Simulation summary

Within r2SCAN+rVV10, CsRbIn2Te4 in P4/nbm is found to have a net magnetic moment μ of 0.00 μB per atom.

Within DFT-r2SCAN, Sc$_{4}$NiAu$_{3}$Pb$_{4}$ in P6$_{3}$mc is found to have a net magnetic moment μ of 0.00 μB per atom.

Within DFT-r2SCAN, Ni4Al3Ge in Im-3m is found to have a net magnetic moment μ of 0.00 μB per atom.

SrB4O7 in C2 was studied in DFT-r2SCAN, where its net magnetic moment μ equals 0.00 μB per atom.

MgZr$_{2}$TiC$_{2}$N$_{2}$ in R$\bar{3}$m was studied in DFT-r2SCAN, where its net magnetic moment μ equals 0.00 μB per atom.

Within DFT-r2SCAN, SrMgCl$_{4}$ in I4$_{1}$/a is found to have a net magnetic moment μ of 0.00 μB per atom.

SrHg$_{2}$In in Cmcm was studied in r2SCAN+rVV10, where its net magnetic moment μ equals 0.00 μB per atom.

Ni$_{4}$GaSb$_{3}$ in Pmm2 was studied in DFT-r2SCAN, where its net magnetic moment μ equals 0.00 μB per atom.

Within r2SCAN+rVV10, NiHfF$_{7}$ in P2/c is found to have a net magnetic moment μ of 0.00 μB per atom.

Within DFT-r2SCAN, LaNiSn$_{2}$ in Cmcm is found to have a net magnetic moment μ of 0.00 μB per atom.

Within DFT-HSE06, Ca2GaAlO5 in Ima2 is found to have a net magnetic moment μ of 0.00 μB per atom.

Within DFT-r2SCAN, Sn$_{3}$VMo$_{3}$SbO$_{16}$ in P2$_{1}$/m is found to have a net magnetic moment μ of 0.00 μB per atom.